Calculated properties

compound & symmetry & system & method & remark & result \\
\hline
monoclinic ZrO2 & - & Vac_O–Al_Zr pair, charge 0, spin 1/2, on the O site with 3 Zr at a mean 2.09 Å, about C1 symmetry, nucleus: Zr with 6 O at 2.04 to 2.29 Å, 3.45 Å from the atom with the most spin & HSE06 hybrid DFT & hardly checked against measurements for such a metal; much of the isotropic part may be the PAW potential's error; the isotropic part is numerically unsure by about 3 MHz; the orbital term is left out, and may be large; the isotropic part lacks core polarization & ⁹¹Zr isotropic hyperfine coupling constant -53.2 MHz \\
alpha-Al2O3 & R-3c & point defect C_O, neutral, 2 unpaired electrons, 1e20 defects/cm³ & r2SCAN + T-matrix and Boltzmann transport & this method missed its lab check; leaves out scattering by the defect's spin or reorientation & mode-averaged phonon-defect scattering rate at 2 THz with only the interatomic force constants (IFCs) perturbed 0.11 ns⁻¹; mode-averaged phonon-defect scattering rate at 3 THz with only the interatomic force constants (IFCs) perturbed 0.63 ns⁻¹; mode-averaged phonon-defect scattering rate at 4 THz with only the interatomic force constants (IFCs) perturbed 2.2 ns⁻¹; mode-averaged phonon-defect scattering rate at 6 THz with only the interatomic force constants (IFCs) perturbed 20 ns⁻¹; mode-averaged phonon-defect scattering rate at 8 THz with only the interatomic force constants (IFCs) perturbed 58 ns⁻¹; mode-averaged phonon-defect scattering rate at 12 THz with only the interatomic force constants (IFCs) perturbed 80 ns⁻¹ \\
Ti2AlC & P63/mmc & MAX-phase structure, in shear on (10-10) along [-12-10], other stresses relaxed & DFT (PBEsol) & - & shear component of the Cauchy stress at an imposed shear strain of 1.4% 1.76 GPa; shear component of the Cauchy stress at an imposed shear strain of 3.5% 4.39 GPa; shear component of the Cauchy stress at an imposed shear strain of 7% 8.64 GPa; shear component of the Cauchy stress at an imposed shear strain of 10.5% 12.6 GPa; shear component of the Cauchy stress at an imposed shear strain of 14% 16.0 GPa; shear component of the Cauchy stress at an imposed shear strain of 17.5% 18.1 GPa \\
V2AlC & P63/mmc & Ir diffusing by the vacancy mechanism, on Al's site, paired with a vacancy of Al & optB86b-vdW on r2SCAN geometries & not checked against measurements & solute–vacancy binding enthalpy at 0 K (positive when the pair is bound) 0.00 eV \\
adsorbate-free W(110) & - & band of the Mo-O stretch of O bonded to Mo and two W (mixed with the symmetric W-O stretch of O bonded to Mo and two W; one mode per cell) at the reacting site after the step MoO2Cl2 → MoO2Cl* + Cl*, 1.1 nm² cell & rev-vdW-DF2 & such values missed their lab check in r2SCAN+rVV10; the product may have lower forms & wave number (harmonic) 526 1/cm \\
BF3(a) → BF2(a) + F(a) on the Ir(100) facet & - & - & optB88-vdW//rev-vdW-DF2 & the same calculation in rev-vdW-DF2 missed its lab check & barrier height from the adsorbed reactant to the transition state 0.69 eV; transition-state energy referenced to the vapour-phase reactant 0.42 eV \\
Si-I & - & Se_Si–Au_Si pair, net spin 1 μB at charge 0 and 0 μB at charge -1 & HISS & from an extrapolated curve; such barriers missed their lab check, and real ones can be far lower & classical h⁺ capture barrier (CCD curve crossing, q_initial = -1) 1.56 eV \\
dissociation step *Zn(C2H5)2 → *Zn(C2H5) + *C2H5 on the (111) facet of Pt & - & - & harmonic transition-state theory on RPBE//rev-vdW-DF2 & it probably has a faster way to split; the saddle is mainly another motion than the bond's breaking & log10 of the forward rate constant in s⁻¹ at 200 °C 12.0; log10 of the forward rate constant in s⁻¹ at 300 °C 12.1; log10 of the forward rate constant in s⁻¹ at 400 °C 12.2; log10 k_b (s⁻¹ per site, unit coverages) at 300 °C 0.4; log10 of the reactive sticking coefficient at 300 °C -1.7 \\